YSi3 (yttrium silicide) in I4/mmm
functional: r2SCAN+SOC
density of states within about 0.4 eV of the Fermi level: 0.334 states/eV per atom

MgGaNO in Pca21, (100)-oriented surface, 11.2 Å thick layer
functional: hybrid DFT (HSE06)
ionization potential: 5.67 eV

Ti4Ta3VN4 (titanium tantalum vanadium nitride) in I4mm
functional: DFT (r2SCAN)
density: 9.387 g/cm³
mean distance to the nearest neighbour: 2.077 Å
lattice constant a: 4.168 Å
lattice constant c: 17.13 Å
mean distance from V to its nearest neighbour: 1.980 Å
mean distance from Ta to its nearest neighbour: 2.123 Å

BaLaCo2O5 (barium lanthanum cobalt oxide) in P4/mmm
functional: DFT (r2SCAN)
net magnetic moment: 0.65 μB per atom

Zn3SSeTe in Imm2, P substituting for Se, 1 in 5
functional: DFT (LDA)
remark: doubtful: it includes the strain energy of another functional's geometry
substitution energy: 1.57 eV

SrMg2F6 (strontium magnesium fluoride) in P-31m, (11-20)-oriented surface, 5.2 Å thick layer
functional: DFT (r2SCAN)
electron affinity: 1.68 eV

ordered Ba0.5Sr0.5Te in R3m, (11-20)-oriented surface, 4.7 Å thick layer
functional: hybrid DFT (HSE06)
calculated smallest direct gap: 2.542 eV

Ba2Sr2HfSnS8 in Pm
functional: hybrid DFT (HSE06)
calculated band gap: 3.49 eV

Hf2NbSb (hafnium niobium antimonide) in P4/mmm
functional: MACE-MPA-0 (machine-learned potential)
formation energy: -0.32 eV per atom

NaLiScSbS4 in P2/m
functional: DFT (PBEsol)
density: 3.408 g/cm³
mean distance to the nearest neighbour: 2.642 Å
lattice constant a: 6.652 Å
lattice constant b: 3.781 Å
lattice constant c: 6.661 Å
β of the conventional cell: 109.1 °

Co-Cu-Al compound CoCu6Al in R-3m, (11-20)-oriented surface, 4.0 Å thick layer
functional: hybrid DFT (HSE06)
remark: doubtful: it includes the strain energy of another functional's geometry
surface energy: 1.40 J/m²

Y-Rh-Sn compound YRh2Sn in P63/mmc, neutral rhodium antisite on the yttrium site (Rh_{Y}), pure-element reservoirs, 32-atom supercell
functional: r2SCAN+SOC
remark: doubtful: it includes the strain energy of another functional's geometry
formation energy: 2.93 eV